β-Zr₂N₂S, sheared by +2.25% between the [11̄00] and [112̄0] axes by PBEsol => reciprocal of the direction-averaged inverse hole effective mass 0.450 m_e
HfSnSi₂O₈ (P2) by r2SCAN (remark: doubtful) => reciprocal of the direction-averaged inverse hole effective mass 2.382 m_e
M'-yttrium tantalate (P2/c), +2.4% biaxial strain parallel to (001), zero out-of-plane strain by PBEsol => reciprocal of the direction-averaged inverse hole effective mass 2.250 m_e, ΔE vs. the undeformed cell 13.12 meV/atom, ⟨σ_∥⟩ (tension positive) 7.058 GPa
ordered In₀.₂₅Al₀.₇₅P (R3m), +1.5% biaxial strain parallel to (101̄0), zero out-of-plane strain by WC => reciprocal of the direction-averaged inverse hole effective mass 0.333 m_e, ΔE vs. the undeformed cell 5.772 meV/atom, ⟨σ_∥⟩ (tension positive) 2.715 GPa
MgZnO2 (P3m1), +1% biaxial strain in the (0001) plane by PBE => reciprocal of the direction-averaged inverse hole effective mass 0.852 m_e, ΔE vs. the undeformed cell 1.540 meV/atom, ⟨σ_∥⟩ (tension positive) 1.929 GPa
GaYP2 (P3m1) by LDA => reciprocal of the direction-averaged inverse hole effective mass 1.248 m_e
Ga₅AlP₆ (P3m1), +1% uniaxial strain parallel to [11̄00] by LDA => reciprocal of the direction-averaged inverse hole effective mass 0.244 m_e
HfTiO4 (Pc) by LDA+U (remark: doubtful) => reciprocal of the direction-averaged inverse hole effective mass 2.721 m_e
YInAlN₃ (P3m1) by r2SCAN => reciprocal of the direction-averaged inverse hole effective mass 0.732 m_e, shear modulus (VRH average) 93.64 GPa, Hill Young's modulus E_H 242.2 GPa, C11 336.1 GPa, C12 150.0 GPa
ordered GaSe₀.₇₅S₀.₂₅, freestanding sheet, biaxially strained in plane by -0.5% by PBEsol (remark: doubtful) => reciprocal of the direction-averaged inverse hole effective mass 2.957 m_e
ordered GaP₀.₄As₀.₆ (R3m), biaxial ε_∥ = -1.5%, (0001) plane by PBE => reciprocal of the direction-averaged inverse hole effective mass 0.109 m_e, ΔE vs. the undeformed cell 5.219 meV/atom, ⟨σ_∥⟩ (tension positive) -2.537 GPa
ordered Zn₀.₇₅Hg₀.₂₅S₀.₇₅Se₀.₂₅ (Pm) by PBE => reciprocal of the direction-averaged inverse hole effective mass 0.297 m_e